First-principles data

## orthorhombic Zn$_2$BeO$_3$ (100) surface in Imm2, orthorhombic
r2SCAN results
surface formation energy: 1.04 J/m²

## orthorhombic Sc$_3$Ag$_4$Zn$_2$ (112) surface in Cccm, orthorhombic
r²SCAN+rVV10 results
surface formation energy: 1.43 J/m²